Calculated properties

With r2SCAN+SOC, we obtain for monoclinic GaN4Sc2Y in C2/m a calculated bandgap energy of 1.0 eV.
With LDA, we obtain for tetragonal BaO4W in I4_1/amd a calculated bandgap energy of 4.5 eV.
With CAM-B3LYP, we obtain for tetragonal AgAl2CuTe4 in I-4 (biaxial ε∥ = +2%, (100) plane) a calculated bandgap energy of 4.4 eV.
Calculations on hexagonal GaLaPd2 in P6_3/mmc with mBEEF yield a calculated bandgap energy of 0.0 eV.